Mg3Mo2O6 (C2/c) was studied in r²SCAN+U, where its net moment equals 0.00 μB/atom.
Mn2GaBi(001) (P4/nmm) was studied in r2SCAN, where its work function equals 4.50 eV.
Within the RPA on the volume (on r²SCAN's orbitals), Li5AsO (Pnma) is found to have a volume by the RPA of 12.17 Å³ per atom.
InBS3 (Cc) was studied in r²SCAN+rVV10, where its energy of formation equals -0.59 eV/atom.
Within r2SCAN, K2Ti5Te8 (P2/m) is found to have a volume of 28.5 Å³/atom.
Bi2MnO6 (P312) was studied in r2SCAN, where its net moment equals 0.00 μB/atom.
YGa4 (P2_1/m) was studied in the learned potential PET-MAD, at its own relaxed structure and not DFT's, where its volume in a learned potential, at its own relaxed structure equals 19.61 Å³ per atom, its formation energy in a learned potential, at its own relaxed structures equals -0.482 eV per atom and its energy above rivals in a learned potential, at its own relaxed structures equals -2 meV per atom.
Pt2TiGe (Pmm2) was studied in r2SCAN, where its density equals 12.80 g/cm³, its energy above competing phases equals 100 meV/atom, its cohesive energy equals 5.75 eV/atom and its states at Fermi level equals 0.48 per eV per atom.
CoInP (P2_1/m) (non-spin-polarized) was studied in r²SCAN+rVV10, where its calculated band gap equals 0.00 eV.
Within r2SCAN, RbNaCoMnSe3 (P21/c) is found to have a calculated least direct gap of 0.93 eV.
Cu2Hg2O5 (P4/mmm) was studied in r²SCAN+rVV10, where its net moment equals 0.11 μB/atom.
α-LiSiON(010) was studied in r2SCAN, where its ionization energy equals 5.89 eV.
Sn3BN5 (P2/m) was studied in r2SCAN, where its density equals 6.99 g/cm³ and its cohesive energy equals 4.55 eV/atom.
CaMnSi2O6 (C2/c) was studied in r²SCAN+U, where its calculated band gap equals 3.68 eV.
Y5V2O12 (P-1) was studied in r²SCAN+U, where its net moment equals 0.00 μB/atom.
Mo3O5 (Pmmm) was studied in r²SCAN+U, where its net moment equals 0.00 μB/atom.
Hg2Mn3O8 (C2/m) was studied in r²SCAN+U, where its bulk modulus equals 145 GPa.
Nb2Rh2B3 (Cmcm) was studied in r2SCAN, where its energy of formation equals -0.56 eV/atom.
Cs5Ca10Br2Cl2F21 (Cmcm) was studied in r2SCAN, where its volume equals 18.5 Å³/atom.
Within r2SCAN, Ca2In2O5 (Pnma) is found to have a volume of 14.2 Å³/atom.
Within r2SCAN, K2BaBi3MnFe5O15 (P-1) is found to have a shear modulus of 30 GPa and a Young's modulus of 79 GPa.
SrCa2LaNiFeNb2O12 (Cc) was studied in r2SCAN, where its calculated band gap equals 1.47 eV.
NaNbF6 (sodium hexafluoroniobate(V)) (Fm-3m) was studied in r2SCAN, where its net moment equals 0.00 μB/atom.
Co3MoN4 (R3m) was studied in r2SCAN, where its volume equals 9.3 Å³/atom.